First-principles data

formula; space group; case; method; remark; surface energy per unit area [J/m^2]
GaIn3P3Sb; Amm2; (010) facet, slab thickness = 16.7 Å; DFT-r2SCAN; -; 0.74
CdBeSe2; Pmc21; (010) facet, slab thickness = 7.0 Å; SCAN+rVV10; doubtful: it includes the strain energy of another functional's geometry; 0.52
Zr2N2O; C2/m; (010) facet, slab thickness = 8.5 Å; r2SCAN+D3(BJ)-ATM; -; 1.43
ZnFe4Hf5; P4/mmm; (110) facet, slab thickness = 6.6 Å; CHGNet 0.3.0 (machine-learned potential); -; 1.19